crystal & symmetry & method & calculated E$_{g}$^dir [eV] & experiment \\
\hline
InGaO$_{3}$ & Cmc2$_{1}$ & HSE06+D3(BJ) & 3.487 & InGaO3 (β-Ga2O3 type, C2/m): band gap = 3.3 eV (approximate) \\